Pt4Zr3 (R-3), neutral Vac_Pt center, Wyckoff position 3a at (0, 0, 0), Pt-rich limit
functional: DFT-r2SCAN
formation energy: 1.56 eV

Ru2CaGe2(001) (I4/mmm), terminated by Ge over 2 Ru
functional: DFT-r2SCAN
work function φ: 4.73 eV

GaZnBa2 (R3m)
functional: r2SCAN+rVV10
calculated band gap of the monolayer: 0.00 eV

hexagonal lanthanum sesquioxide, (Hf_La–Al_La) defect complex
functional: PBE0
pairing energy for Al_La^{0} + Hf_La^{+} -> (Al_La–Hf_La)^{+} (energy cost of separating the pair): 0.35 eV

Ba2ZnBi2 (Ibam), Tb on Ba's site, in the growth that favours it most
functional: r2SCAN+rVV10 with HSE06 band edges
formation energy ΔEf with the Fermi level at the center of the bandgap: 1.04 eV

Ge2O3(0001) (R-3), terminated by Ge over 3 O, from the bulk band edges
functional: DFT-HSE06
CBM depth below vacuum: 2.06 eV

Pt2SnSe6 (C2/m)
functional: DFT-HSE06
calculated band gap of the monolayer: 1.72 eV

Mn12Er (I-4m2), neutral Vac_Er center, Er-rich growth conditions
functional: DFT-r2SCAN
unrelaxed formation energy E_f: 4.17 eV
change in total magnetic moment excluding 4f moments: 0.0 μ_B

Sb4P6Se18(001) (P21/c), terminated by Se over Se, from the bulk band edges
functional: r2SCAN+rVV10
valence band maximum below the vacuum level: 5.82 eV

Mg2HfO4 (C2/m), Li on Mg's site
functional: r2SCAN with HSE06 band edges
remark: further charges may be stable
ZPL of the conduction-band-to-defect transition (initial charge state 0): 4.13 eV
dFC (electron capture, initial charge state 0): 1.41 eV
mean phonon energy ħω for electron capture at q = 0: 50 meV
HR factor S, lower limit (e⁻ capture, charge state 0): 28.0
configuration-coordinate crossing-point barrier for electron capture by the 0 charge state: 1.31 eV
PL peak position for radiative electron capture by the 0 charge state: 2.72 eV

L12 Rh3Ta(111), terminated by Rh3Ta over Rh3Ta
functional: DFT-r2SCAN
outward relaxation of surface Ta atoms relative to the slab center: -0.16 angstrom
outward relaxation of surface Rh atoms relative to the slab center: -0.04 angstrom

Ca3Ge4 (P63/m), P on Ge's site, site 2d at 2/3 1/3 0.25, in the growth that favours it most
functional: r2SCAN with HSE06 band edges
E_f(q = +1, EF = E_VBM): 0.32 eV
E_f(q = 0, EF = E_VBM): 0.87 eV

barium zirconium oxide (I4/mcm), Vac_Ba center
functional: r2SCAN with HSE06 band edges
number of unpaired electrons in the +2 charge state: 0.00
number of unpaired electrons in the +1 charge state: 1
number of unpaired electrons in the 0 charge state: 0.00
number of unpaired electrons in the -1 charge state: 1
number of unpaired electrons in the -2 charge state: 0.00

GeNb2Te4 (P21/c), Vac_Te center, Wyckoff position 4e (0.37, 0.74, 0.12), at the chemical potential limit most favorable to the defect
functional: r2SCAN+rVV10 with HSE06 band edges
E_f(q = 0, EF = E_VBM): 1.94 eV
E_f(q = -1, EF = E_VBM): 2.20 eV

K3Zr(SO4)F5·H2O(010) (P21/c), terminated by O (out of SO2) over H, O, SO (out of SO2), H, O, O, 2 K, F, K, ZrF2, F, F, F, F, ZrF2, K, F, 2 K, O, O, H and SO2, from the bulk band edges
functional: DFT-r2SCAN
CBM depth below vacuum: 1.65 eV

HfZrO4 (Pc), Al on Hf's site next to a vacancy of O, an ordered alloy
functional: DFT-HSE06
pairing energy for Al_Hf^{0} + Vac_O^{2+} -> (Al_Hf–Vac_O)^{2+} (energy cost of separating the pair): 0.72 eV
pairing energy for Al_Hf^{-} + Vac_O^{2+} -> (Al_Hf–Vac_O)^{+} (energy cost of separating the pair): 1.24 eV
pairing energy for Al_Hf^{-} + Vac_O^{+} -> (Al_Hf–Vac_O)^{0} (energy cost of separating the pair): 0.81 eV
pairing energy for Al_Hf^{-} + Vac_O^{0} -> (Al_Hf–Vac_O)^{-} (energy cost of separating the pair): 0.36 eV
pairing energy for Al_Hf^{-} + Vac_O^{2-} -> (Al_Hf–Vac_O)^{3-} (energy cost of separating the pair): -0.24 eV

tetragonal strontium chromite, neutral Vac_Sr center, Sr-rich growth conditions
functional: r2SCAN+U
remark: Another defect let the crystal relax to a form that is 9 meV per atom lower, so the crystal may be unstable, though in a metal so small a gain may come from the sampling of k-points
formation energy: 8.30 eV

La3N2 (P-3m1)
functional: r2SCAN+rVV10
magnetic moment: 0.14 μB per atom

Bi2PrLi3(01-11) (P-3m1), terminated by half a layer of Li over Li and Bi
functional: DFT-r2SCAN
surface formation energy: 0.49 J m-2

patronite vanadium tetrasulphide(010), terminated by S over 2 S
functional: r2SCAN+rVV10
local moment on the vanadium atoms nearest the surface: 0.96 μ_B

ordered W0.25Mo0.75Se2 (P-6m2), Vac_Se center, Wyck. 2h, x/a = 1/3, y/b = 2/3, z/c = 0.44, growth limit with the lowest defect E_f
functional: r2SCAN+rVV10 with HSE06 band edges
remark: further charges may be stable
formation energy ΔEf with the Fermi level at the center of the bandgap: 2.06 eV

O1-nickel(IV) oxide (P-3m1), H_i center
functional: r2SCAN+rVV10 with HSE06 band edges
remark: further charges may be stable
number of unpaired electrons in the +1 charge state: 0.00
number of unpaired electrons in the 0 charge state: 1

VSr2O4Cl(011) (Pbcm), terminated by O over Cl, from the bulk band edges
functional: DFT-r2SCAN
CBM depth below vacuum: 2.79 eV

PbSb2O6-type strontium metaantimonate(0001), terminated by half a layer of Sr over 3 O, from the bulk band edges
functional: DFT-r2SCAN
CBM depth below vacuum: 1.49 eV